Calculated properties

| compound | space group | theory | electronic DOS in a window of about ±0.4 eV centered on the Fermi energy [states/eV per atom] | highest Gamma-point phonon wavenumber of the calculated cell [cm^-1] | ΔE_mix vs. R3m Hf2GaN and R3m Zr2GaN [meV/atom] |
|---|---|---|---|---|---|
| Ga3Zr5HfN3 | No. 8 | r²SCAN | 0.363 | 526.5 | 0.864 |